DFT results

compound; space group; method; abs(CQ) for Au [MHz]; highest ν_NQR(Au) [MHz]
Sc3Au2Sn3; P-62m, no. 189; DFT-r2SCAN; 106; 53.0
PdAu; Pmma, no. 51; DFT-r2SCAN; 15.9; 8.87